Calculated properties

PBEsol on HSE06 geometries run on GaN, Cd_Ga–Zn_Ga center, charge 0, spin 1, about C1 symmetry, nucleus: Ga with 4 N at 1.90 to 1.95 Å, 3.36 Å from the atom with the most spin (remark: the isotropic part lacks core polarization) finished: isotropic hf interaction constant a of ⁶⁹Ga = -22.8 MHz, ⁶⁹Ga anisotropic hyperfine parameter b (A∥ = a + 2b) = 0.31 MHz
DD-PBE0 on HSE06 geometries run on monoclinic Ga₂O₃, Al_Ga–Be_Ga center, charge +1, spin 1, on the Ga site with 4 O at a mean 1.84 Å and the Ga site with 6 O at a mean 2.00 Å, about C1 symmetry, nucleus: Ga with 4 O at 1.81 to 1.93 Å, 3.37 Å from the atom with the most spin (remark: the isotropic part lacks core polarization) finished: isotropic hf interaction constant a of ⁶⁹Ga = -32.9 MHz, ⁶⁹Ga anisotropic hyperfine parameter b (A∥ = a + 2b) = -0.57 MHz